Simulation summary

## beryllium indium selenide (BeIn2Se4) (space group I-42m)
hybrid DFT (HSE06) results
calculated energy gap: 1.99 eV

## Y2RuPt3Ga4 intermetallic (space group P-4m2)
DFT (r2SCAN) results
perceptual lightness L*: 79
CIE a*: 0.00
CIELAB b*: 1
C*: 1

## NbNi2Rh6 intermetallic (space group C2/m)
DFT (r2SCAN) results
formation enthalpy: -0.18 eV atom⁻¹

## calcium rhodium iridium boride (Ca2RhIr4B4) (space group Fmmm)
DFT (r2SCAN) results
unscreened free-electron (Drude) plasma energy: 3.43 eV
lowest principal unscreened plasma frequency: 3.20 eV
lowest volume plasmon energy E_p: 18.61 eV
α_s (opaque sample): 51 %
luminous transmittance of a 10 nm thick film: 26 %
spectral width of the indefinite-permittivity range: 0.00 eV